Calculated properties

compound & symmetry & functional & result \\
\hline
CaCuRuSi2 & I-4m2, no. 119 & r2SCAN & E_form -0.55 eV atom⁻¹ \\
Bi2La4PSb & P2/m, no. 10 & HSE06 & bandgap calculated with spin–orbit coupling (SOC) 0.00 eV \\
Sr2CaAs2 & Ibam & r2SCAN+rVV10 & energy offset between the first and second valence bands 0.08 eV \\
Hf5In3Zn & P6_3/mcm, no. 193 & r2SCAN & n(Hf 5d) per atom summed over filled states 3.1; EF-referenced center of mass of the occupied Hf 5d partial DOS -1.61 eV; n(Zn 3d) per atom summed over filled states 9.9; EF-referenced center of mass of the occupied Zn 3d partial DOS -7.39 eV; n(In 5s) per atom summed over filled states 1.1; EF-referenced center of mass of the occupied In 5s partial DOS -6.00 eV \\